Simulation summary

| compound | symmetry | system | functional | remark | specific surface energy [J m⁻²] |
|---|---|---|---|---|---|
| AgAlO2 | P6_3/mmc | (10-10) surface plane, film 12.5 angstroms in thickness | AM05 | doubtful: it includes the strain energy of another functional's geometry | 1.09 |
| CaSnTeO6 | P312 | (11-20) surface plane, film 7.9 angstroms in thickness | r²SCAN+D3(BJ)-ATM | doubtful: it includes the strain energy of another functional's geometry | 1.61 |
| PdGaAl | I4mm | (100) surface plane, film 10.0 angstroms in thickness | LDA | doubtful: it includes the strain energy of another functional's geometry | 1.28 |
| ScHfNi | Pnma | (001) surface plane, film 15.3 angstroms in thickness | r²SCAN | - | 1.83 |
| Ga2Al3O8 | C2/m | (100) surface plane, film 9.0 angstroms in thickness | HSE | doubtful: it includes the strain energy of another functional's geometry | 1.06 |
| BaPd2Ag4 | I4/mmm | (100) surface plane, film 10.5 angstroms in thickness | r²SCAN | - | 0.78 |
| Co4PdAl5 | P4/mmm | (110) surface, 7.9 Å film | BEEF-vdW | doubtful: it includes the strain energy of another functional's geometry | 2.09 |
| Ti2CoGa3 | P63/mmc | (10-10) surface, 13.0 Å film | GGA-PBEsol | - | 1.65 |
| Sr2PbSnO6 | P21/c | (010) surface, 5.9 Å film | MACE-MPA-0+D3(BJ) (machine-learned potential) | - | 1.15 |
| AlN | P4_2/mnm | (110) surface plane, film 9.4 angstroms in thickness | PET-OMat-S (machine-learned potential) | - | 2.29 |
| Nb2NiAl3 | P6_3/mmc | (10-10) surface plane, film 8.9 angstroms in thickness | HSE | doubtful: it includes the strain energy of another functional's geometry | 2.28 |
| TaNbNi | Fddd | (100) surface plane, film 3.8 angstroms in thickness | r²SCAN | - | 2.74 |